Calculated properties

Compound; System; Theory; Dipole moment μ at an interatomic distance of 0.6 Å [D]; Dipole moment μ at an interatomic distance of 0.7 Å [D]; Dipole moment μ at an interatomic distance of 0.8 Å [D]; Dipole moment μ at an interatomic distance of 0.9 Å [D]; Dipole moment μ at an interatomic distance of 1 Å [D]; Dipole moment μ at an interatomic distance of 1.1 Å [D]
isolated neutral He–Zn atom pair; lowest state identified, negative values mean the zinc end is negative; scalar-relativistic r2SCAN; -3.70; -4.24; -4.47; -4.46; -4.32; -4.11